Q: What does r2SCAN+D3(BJ) give for rhombohedral MgTe (R-3m) (+2% strain along [11-20], no Poisson relaxation)?
A: The energy relative to the unstrained cell is 2.270 meV/atom and the uniaxial stress, positive in tension is 1.095 GPa.

Task: estimate the GFN1-xTB (tight binding) result for orthorhombic Sn2GeSi (Pmm2) (ε_biax = +1.5% in the (001) plane, all other strains zero).
Answer: energy relative to the unstrained cell 5.690 meV/atom and mean in-plane stress, positive in tension 2.128 GPa

Task: estimate the AM05 result for rhombohedral K5H4F (R-3m) (+3.6% shear, axes [0001] and [11-20]).
Answer: energy relative to the unstrained cell 1.101 meV/atom and shear stress 0.443 GPa

Q: What does PET-OMat-S (machine-learned potential) give for tetragonal In3AuAs2Te2 (P-4m2) (+4.5% shear, axes [110] and [001])?
A: The energy relative to the unstrained cell is 5.322 meV/atom and the shear stress is 1.176 GPa.